Computed values

transition-state theory on optB88-vdW//r2SCAN+rVV10 predicts that the reaction C8H10N* + H2 → PhNMe2 + H* at a full inhibitor layer of N,N-dimethylaniline (bound by PhNMe2 → C8H10N* + ½ H2; 1.9 per nm²) on Ru (0001), bare (lateral cell area 1.57 nm², under 10 Pa of gas) (remark: r2SCAN+rVV10 missed its lab check on layers' densities and losses) has a −kB d ln k_des/d(1/T) of the gaseous product at 250 °C of 1.91 eV and a log10(k_des/s⁻¹) of the gaseous product at 250 °C of 1.8.
transition-state theory on ωB97M-V//r2SCAN+rVV10 predicts that the reaction C3H9Si* + HNMe2 → C5H15NSi + H* (HNMe2 = dimethylamine) at a full inhibitor layer of (dimethylamino)trimethylsilane (bound by SiMe3(NMe2) + H* → SiC3H9* + C2H7N; 0.7 per nm²) on methylated amorphous SiO2 (a model of SiOCH), with 2.8 Si-CH3 and 1.4 OH per nm² (1.45 nm² cell, gas at 10 Pa) (remark: r2SCAN+rVV10 missed its lab check on layers' densities and losses; one patch of a glass that a learned potential made; the slab may have a lower form) has a −kB d ln k_des/d(1/T) of the gaseous product at 250 °C of 0.66 eV and a log10(k_des/s⁻¹) of the gaseous product at 250 °C of 11.8.
transition-state theory on HSE06-D3(BJ)//r2SCAN+rVV10 gives the reaction Ru(PhEt)(Et-chd) → Ru(PhEt)* + Et-chd (Ru(PhEt)(Et-chd) = (1-ethyl-1,4-cyclohexadiene)(ethylbenzene)ruthenium) on clean a-HfO2 surface (lateral cell area 1.19 nm², under 10 Pa of gas) (remark: not checked against measurements; one patch of a glass that a learned potential made) a −kB d ln k_des/d(1/T) of the gaseous product at 250 °C of 1.02 eV and a log10(k_des/s⁻¹) of the gaseous product at 250 °C of 7.0.
transition-state theory on HSE06-D3(BJ)//r2SCAN+rVV10 predicts that the reaction MoH2(C5H5)* + H2 → MoH3* + CpH on Si(100)-(2×1), with one H on each dimer atom, carrying the product of Si-H* + MoCp2H2 → Si-MoH2(C5H5)* + CpH (lateral cell area 1.18 nm², under 10 Pa of gas) (remark: not checked against measurements; the precursor's own reaction is doubtful) has a −kB d ln k_des/d(1/T) of the gaseous product at 250 °C of 2.95 eV and a log10(k_des/s⁻¹) of the gaseous product at 250 °C of -10.3.
transition-state theory on r2SCAN+rVV10 gives the reaction C6H9* + H2 → BuCCH + H* at a full inhibitor layer of 1-hexyne (bound by BuCCH → C6H9* + ½ H2; 6.1 per nm²) on Cu (111), bare (lateral cell area 1.48 nm², under 10 Pa of gas) (remark: this method missed its lab check on layers' densities and losses) a −kB d ln k_des/d(1/T) of the gaseous product at 250 °C of 1.75 eV, a log10(A_des / s⁻¹) for the gaseous product at 250 °C of 19.9 and a log10(k_des/s⁻¹) of the gaseous product at 250 °C of 3.1.
transition-state theory on rev-vdW-DF2//r2SCAN+rVV10 predicts that the reaction RuEt(CO)2* + H2 → RuH(CO)2* + C2H6 on Cu2O(100) with 5.6 bridging OH per nm² (a model of copper's native oxide), carrying the product of O-H* + RuCpEt(CO)2 → O-RuEt(CO)2* + CpH (lateral cell area 1.43 nm², under 10 Pa of gas) (remark: not checked against measurements; its electronic state is in doubt; the path was followed in a higher electronic state; the precursor's own reaction is doubtful) has a −kB d ln k_des/d(1/T) of the gaseous product at 250 °C of 0.17 eV and a log10(k_des/s⁻¹) of the gaseous product at 250 °C of 12.5.
transition-state theory on r2SCAN+rVV10 predicts that the reaction C3H7O* + H2 → iPrOH + H* at a full inhibitor layer of isopropanol (bound by iPrOH → C3H7O* + ½ H2; 4.0 per nm²) on bare W(110) (1.48 nm² cell, gas at 10 Pa) (remark: this method missed its lab check on layers' densities and losses) has a −kB d ln k_des/d(1/T) of the gaseous product at 250 °C of 0.49 eV, a log10(A_des / s⁻¹) for the gaseous product at 250 °C of 17.5 and a log10(k_des/s⁻¹) of the gaseous product at 250 °C of 12.8.
transition-state theory on HSE06-D3(BJ)//r2SCAN+rVV10 gives the reaction N-H* + Hf(OtBu)4 → N-Hf(OtBu)3* + tBuOH (Hf(OtBu)4 = tetrakis(tert-butoxo)hafnium) on a-Si3N4 surface at coverages of 4.3 nm⁻² for F and 4.3 nm⁻² for NH (lateral cell area 1.16 nm², under 10 Pa of gas) (remark: not checked against measurements; its edge-sharing tetrahedra may be unusually reactive; one patch of a glass that a learned potential made; the slab has a lower form) a −kB d ln k_des/d(1/T) of the gaseous product at 250 °C of 0.63 eV and a log10(k_des/s⁻¹) of the gaseous product at 250 °C of 11.9.
transition-state theory on optB88-vdW//r2SCAN+rVV10 predicts that the reaction MoH2(C5H5)* + H2 → MoH3* + CpH on AlN(0001), with NH2 on three in four of the top Al atoms and NH3 on the rest, carrying the product of N-H* + MoCp2H2 → N-MoH2(C5H5)* + CpH (lateral cell area 1.00 nm², under 10 Pa of gas) (remark: not checked against measurements; the polar slab has an unscreened field; the precursor's own reaction is doubtful) has a −kB d ln k_des/d(1/T) of the gaseous product at 250 °C of 2.37 eV and a log10(k_des/s⁻¹) of the gaseous product at 250 °C of -3.6.
transition-state theory on optB88-vdW//r2SCAN+rVV10 predicts that the reaction [C6H6N]* + MoCl5 → Cl* + [C6H6N]MoCl4 at a full inhibitor layer of aniline (bound by aniline + OH* → C6H6N* + H2O; 3.3 per nm²) on hydroxylated hexagonal La2O3(0001), with 10.0 OH per nm² (1.20 nm² cell, gas at 10 Pa) (remark: not checked against measurements; other bonds change too; the slab has a lower form; the surface has many forms, and lower ones may exist; with estimated vibrations) has a −kB d ln k_des/d(1/T) of the gaseous product at 400 °C of 1.27 eV and a log10(k_des/s⁻¹) of the gaseous product at 400 °C of 10.3.
transition-state theory on HSE06-D3(BJ)//r2SCAN+rVV10 gives the reaction [C4H9O3P]H* + MoCl5 → [C4H9O3P]MoCl4* + HCl at a full inhibitor layer of butylphosphonic acid (bound by BuPO3H2 → PC4H10O3* + H*; 2.8 per nm²) on wurtzite-type CoO(0001) surface with a bridging OH coverage of 5.7 nm⁻² (model of the native oxide of Co) (lateral cell area 1.40 nm², under 10 Pa of gas) (remark: not checked against measurements; a chelated product may be lower; its electronic state is in doubt; the separated products may be too high; with estimated vibrations) a −kB d ln k_des/d(1/T) of the gaseous product at 400 °C of 0.54 eV and a log10(k_des/s⁻¹) of the gaseous product at 400 °C of 11.2.
transition-state theory on r2SCAN+rVV10 predicts that the reaction Ru(PhEt)(Et-chd) → Ru(PhEt)* + Et-chd (Ru(PhEt)(Et-chd) = (1-ethyl-1,4-cyclohexadiene)(ethylbenzene)ruthenium) on bare amorphous Al2O3 (1.11 nm² cell, gas at 10 Pa) (remark: one patch of a glass that a learned potential made) has a −kB d ln k_des/d(1/T) of the gaseous product at 250 °C of 0.83 eV, a log10(A_des / s⁻¹) for the gaseous product at 250 °C of 16.8 and a log10(k_des/s⁻¹) of the gaseous product at 250 °C of 8.8.